Computed values

Compound & Space group & Case & Functional & Lowest optical phonon at the zone centre (negative if imaginary) [cm⁻¹] \\
\hline
Ta$_{4}$ZnTlC$_{2}$ & P-6m2 & - & PET-OMAD-S (machine-learned potential) & 47.40 \\
C5H5BrNO4Re & P-1 & at 3 GPa & PET-OMat-S+D3(BJ) (machine-learned potential) & 35.12 \\
Ni4AuSn & C2/m & - & SevenNet-0 (machine-learned potential) & 60.02 \\
SrSnSe$_{2}$ & Pmc2$_{1}$ & - & DFT (PBEsol) & 25.23 \\